First-principles data

formula	space group	system	theory	remark	result	experiment
Mg₂YLu₂In	P3m1, trigonal	-	MS-PBEl	-	atomic volume 25.7 A^3/atom	-
ZrGa₂	P6/mmm, hexagonal	+1.5% shear strain between [0001] and [11-20]	DFT-HSE06	doubtful	avg. Fermi velocity vF 5.590 10⁵ m/s	-
Al₃Ga₂PAs₄	Imm2, orthorhombic	-	DFT-HSE06	-	lowest zone-center optical phonon frequency (negative if imaginary) 70.85 cm^-1	-
AgInTe₂	I4̄2m, tetragonal	+1% biaxial strain in the (110) plane	DFT-r2SCAN	-	lowest zone-center optical phonon frequency (negative if imaginary) 34.30 cm^-1; mean electronic dielectric constant ε∞ 7.513; n_avg (long-wavelength limit, mean over directions) 2.741	unstrained AgInTe2 (I-42d): electronic permittivity 6.48 (300 K, E perpendicular to [111]); unstrained AgInTe2 (chalcopyrite, I-42d): refractive index 3.4
Al₅P₃As₂	Imm2, orthorhombic	-	DFT-r2SCAN	without LO-TO splitting	ω_max(Γ) 447 cm^-1	-
Ti₄NbCo	P4/mmm, tetragonal	+2.25% shear strain between [001] and [100]	HSEsol	-	net magnetization 0.10 μB per atom	-
SrCu₂SiS₄	I4̄2m, tetragonal	+3.6% biaxial strain in the (001) plane, other dimensions held	HISS	-	lowest zone-center optical phonon frequency (negative if imaginary) 30.13 cm^-1	-
TlIn₃H₄O₄	P1, triclinic	-	vdW-DF-cx	doubtful: it includes the strain energy of another functional's geometry	formation enthalpy -0.67 eV per atom	-
HfPdCu4	F-43m	-	r²SCAN+SOC	-	atomic volume 13.3 A^3/atom	-
SrLi₂O₂	I4₁/amd, tetragonal	-	DFT-HSE06	-	lowest zone-center optical phonon frequency (negative if imaginary) -90.94 cm^-1	-
MgAlInSe4	Imma	-	DFT-PBEsol	-	atomic volume 23.8 A^3/atom	-
CoPdAgIn	Pmmm	+4.5% shear strain between [001] and [010]	DFT (LDA)	doubtful: it relaxed to a cell whose proportions differ from the given one's by over 8%	density of states within about 0.2 eV of the Fermi energy 0.933 states/eV per atom; avg. Fermi velocity vF 2.190 10⁵ m/s; degree of spin polarisation around EF -71.10 %; largest single-site spin moment (m_max) 0.924 μ_B; energy relative to the unstrained structure 5.411 meV/atom; shear stress 2.595 GPa	-
VPt	P4/mmm, tetragonal	+1.5% biaxial strain in the (100) plane	DFT-r2SCAN	without LO-TO splitting	ω_max(Γ) 211 cm^-1	-
Cd₄S₃Te	Cmmm, orthorhombic	-	TPSS	doubtful: it includes the strain energy of another functional's geometry	formation enthalpy -0.42 eV per atom	-
Cd3HgSn4S4	Cm	-1% uniaxial strain along [001]	DFT-PBEsol	without LO-TO splitting	ω_max(Γ) 245 cm^-1	-
Sc₂YAl₂N₅	R3m, rhombohedral	-	DFT-r2SCAN	-	total (electronic + ionic) dielectric constant 42.8	-